ZrTiSi2 (P21/m) by DFT (PBE) → density of states N(E) averaged over approximately E$_{F}$ ± 0.2 eV 0.301 states/eV per atom
tetragonal ordered PbZr$_{0.5}$Ti$_{0.5}$O$_{3}$ (I4/m) by DFT-LDA → calculated band-gap energy 2.03 eV